the AcCoSi3 (110) surface (I4mm) (non-spin-polarized) was studied in DFT-r2SCAN, where its surface energy per unit area equals 1.16 J m-2.
Within DFT-r2SCAN, the Lu2Co3Ga (20-23) surface (P63/mmc) is found to have a surface energy per unit area of 1.79 J m-2.